Simulation summary

Crystal, Symmetry, Theory, Result
Ti₂Co₃Ge₂, R3m, r²SCAN, interband ε2 at 3 eV 23; interband ε2 at 5 eV 10
HfNbZn₂, P4/mmm, r²SCAN, interband ε2 at 0.5 eV 74; interband ε2 at 0.75 eV 38; interband ε2 at 1 eV 28; interband ε2 at 1.25 eV 21; interband ε2 at 1.5 eV 17; interband ε2 at 2 eV 14
Co₂₁B₆Sb₂, Fm3̄m, r²SCAN, interband ε2 at 0.5 eV 95; interband ε2 at 0.75 eV 54; interband ε2 at 1 eV 42; interband ε2 at 1.25 eV 34; interband ε2 at 1.5 eV 27; interband ε2 at 2 eV 21
Ni₉InGe₂, P4/mmm, r²SCAN, interband ε2 at 0.5 eV 45; interband ε2 at 0.75 eV 74; interband ε2 at 1 eV 78; interband ε2 at 1.25 eV 67; interband ε2 at 1.5 eV 47; interband ε2 at 2 eV 23
LaPt₂Ge₃, I4/mmm, r²SCAN, interband ε2 at 0.5 eV 37; interband ε2 at 0.75 eV 30; interband ε2 at 1 eV 34; interband ε2 at 1.25 eV 21; interband ε2 at 1.5 eV 15; interband ε2 at 2 eV 15
Ca₂HfPt₄Si₃, P4̄m2, r²SCAN, interband ε2 at 3 eV 12; interband ε2 at 5 eV 8.2
NbRh2Pd2, Cmcm, r²SCAN, interband ε2 at 0.5 eV 106; interband ε2 at 0.75 eV 65; interband ε2 at 1 eV 67; interband ε2 at 1.25 eV 50; interband ε2 at 1.5 eV 40; interband ε2 at 2 eV 37
CuPdTe₄, P2/m, r2SCAN+rVV10, interband ε2 at 3 eV 6.3; interband ε2 at 5 eV 5.7
Cr3Si-type Nb₃Sb, -, r²SCAN, interband ε2 at 0.5 eV 92; interband ε2 at 0.75 eV 57; interband ε2 at 1 eV 42; interband ε2 at 1.25 eV 39; interband ε2 at 1.5 eV 40; interband ε2 at 2 eV 27
Mo₄GaGeC₂, P6̄m2, r²SCAN, interband ε2 at 3 eV 15; interband ε2 at 5 eV 10
WCr4Ir, F-43m, r²SCAN, interband ε2 at 0.5 eV 97; interband ε2 at 0.75 eV 80; interband ε2 at 1 eV 64; interband ε2 at 1.25 eV 57; interband ε2 at 1.5 eV 49; interband ε2 at 2 eV 47
MgNi₅P, P4/mmm, r²SCAN, interband ε2 at 0.5 eV 33; interband ε2 at 0.75 eV 43; interband ε2 at 1 eV 52; interband ε2 at 1.25 eV 44; interband ε2 at 1.5 eV 43; interband ε2 at 2 eV 21